clean TiN(100) surface, MoCl5 adsorbed, 1.16 nm² surface unit cell, gas-phase pressure of 10 Pa | transition-state theory on optB88-vdW//r2SCAN+rVV10 (remark: not checked against measurements) | log10 of the equilibrium fractional coverage by the intact molecule, ignoring reactions (250 °C): 0.0